Calculated properties

1. tetragonal Fr5CuO2S in P4/mmm: HSE calculated minimum direct band gap 1.609 eV